DFT results

crystal, system, functional, remark, ⁷¹Ga quadrupolar coupling constant C_Q [MHz]
low-density amorphous structure of InGaZnO4 at 5.24 grams per cubic centimetre, "Ga atom (bonded to 4 O at 1.80 to 1.93 Å), undefected host, quenched structure no. 4", HSE06 on r2SCAN geometries, such values missed their lab check; a learned potential made the glass, 25.9